compound & symmetry & system & method & remark & result \\
\hline
hexagonal TaNbN2 & No. 187 & neutral Nb antisite on the Ta site (Nb_Ta), supercell of 48 atoms & AM05 & - & average DOS within approximately ±0.4 eV of the Fermi level 0.192 states/eV per atom \\
η-AuSn4 & Ccce & (001) surface, 9.8 Å film & GGA-PBEsol & - & surface energy γ 0.59 J/m² \\
Zn4Te2SeS & P-42m & - & MACE-MPA-0 (machine-learned potential) & - & polycrystalline shear wave velocity 2.113 km/s; Debye temperature derived from elastic moduli 238.0 K \\
tetragonal K2BrCl & No. 123 & neutral Cl antisite on the Br site (Cl_Br), supercell of 32 atoms & r²SCAN & - & average outward relaxation of the first-neighbor shell around the defect -0.048 Å; maximum host-atom displacement 0.049 Å \\
PbSiGe2 & R3m & (11-20) surface, 6.3 Å film & GGA-PBEsol & - & work function Φ 4.20 eV \\
tetragonal CuBiOTe & No. 129 & (100) surface, 4.0 Å slab & PBE+D3(BJ) & doubtful & average DOS within approximately ±0.2 eV of the Fermi level 0.112 states/eV per atom \\
trigonal InAl2P2As & No. 156 & - & PET-MAD-S 1.6 (machine-learned potential) & - & volume 23.0 Å3/atom \\
ScNbCo2Sb2 & R3m & (11-20) surface, 4.2 Å film & DFT-LDA & - & electron affinity χ 4.12 eV \\